With hybrid DFT (HSE06), we obtain for Ge_Zr–Ge_Zr in m-ZrO2 (charge -1, spin 1/2, about C1 symmetry, nucleus: Ge with 5 O at 1.85 to 1.97 Å, part of the defect, 4.15 Å from the atom with the most spin) (remark: this charge is never the stable one; the isotropic part lacks core polarization) an a_iso(⁷³Ge) of -2.66 MHz and a ⁷³Ge dipolar hyperfine constant T (A∥ = a_iso + 2T) of -0.07 MHz.
With hybrid DFT (HSE06), we obtain for Ge_Al–C_O in sapphire (Al2O3) (charge +1, spin 1, about C1 symmetry, nucleus: Ge with 1 C at 1.86 Å and 5 O at 1.86 to 2.03 Å, part of the defect, 1.86 Å from the atom with the most spin) (remark: the isotropic part lacks core polarization) an a_iso(⁷³Ge) of 21.3 MHz and a ⁷³Ge dipolar hyperfine constant T (A∥ = a_iso + 2T) of 0.46 MHz.
With r²SCAN on HSE06 geometries, we obtain for W_i in zinc-blende SiGe (an ordered alloy, charge +1, spin 1/2, about C3v symmetry, nucleus: Ge with 4 Si at 2.40 Å, 4.92 Å from the atom with the most spin) (remark: sensitive to the k-mesh; the isotropic part lacks core polarization) an a_iso(⁷³Ge) of -20.0 MHz and a ⁷³Ge dipolar hyperfine constant T (A∥ = a_iso + 2T) of -3.99 MHz.
With PBEsol on HSE06 geometries, we obtain for Co_Ge in diamond-cubic Ge (at the measured lattice, charge 0, spin 1/2, about C3v symmetry, nucleus: Ge with 4 Ge at 2.44 to 2.46 Å, 3.99 Å from the atom with the most spin, mean of 3 alike) (remark: another electronic state than HSE06's; may be spin-contaminated; the isotropic part lacks core polarization) an a_iso(⁷³Ge) of -7.42 MHz and a ⁷³Ge dipolar hyperfine constant T (A∥ = a_iso + 2T) of -0.24 MHz.
With PBEsol on HSE06 geometries, we obtain for Ag_Ge in rutile GeO2 (charge 0, spin 1/2, about D2h symmetry, nucleus: Ge with 6 O at 1.82 to 1.92 Å, 3.48 Å from the atom with the most spin, mean of 4 alike) (remark: the isotropic part lacks core polarization) an a_iso(⁷³Ge) of -4.73 MHz and a ⁷³Ge dipolar hyperfine constant T (A∥ = a_iso + 2T) of -0.42 MHz.
With r²SCAN on HSE06 geometries, we obtain for Li_i–Ge_Si in low quartz (SiO2) (charge 0, spin 1/2, about C1 symmetry, nucleus: Ge with 4 O at 1.78 to 2.01 Å, part of the defect and with the most spin) (remark: this charge is never the stable one; the isotropic part lacks core polarization) an a_iso(⁷³Ge) of -804 MHz and a ⁷³Ge dipolar hyperfine constant T (A∥ = a_iso + 2T) of -12.7 MHz.
With hybrid DFT (HSE06), we obtain for Ge on Ga's site next to Mn on Ga's site in wurtzite GaN (P63mc) (charge 0, spin 5/2, about C1 symmetry, nucleus: Ge with 4 N at 1.83 to 1.89 Å, part of the defect, 3.21 Å from the atom with the most spin) (remark: the isotropic part lacks core polarization) an a_iso(⁷³Ge) of -1.76 MHz and a ⁷³Ge dipolar hyperfine constant T (A∥ = a_iso + 2T) of -0.08 MHz.
Calculations on S_N–Ge_Al in 2H-AlN (charge -1, spin 1/2, about Cs symmetry, nucleus: Ge with 2 N at 2.00 Å, 1 S at 2.52 Å and 2 Al at 2.58 Å, part of the defect and with the most spin) with DD-PBE0 on HSE06 geometries (remark: the isotropic part lacks core polarization) yield an a_iso(⁷³Ge) of -73.5 MHz and a ⁷³Ge dipolar hyperfine constant T (A∥ = a_iso + 2T) of -28.5 MHz.